Calculated properties

With r²SCAN, we obtain for Si_In at the P-core Lomer edge dislocation in cubic InP (F-43m, #216) (Burgers vector 1/2⟨110⟩, line along ⟨110⟩, glide plane (001), core structure: 5/7 ring, one defect per 16.7 Å of line) (remark: the crystal between the cell's cores is strongly sheared) a dNN(Si), bulk, q = +1 of 2.31 Å and a Löwdin partial charge of Si in the bulk for the +1 charge state of 0.48 e.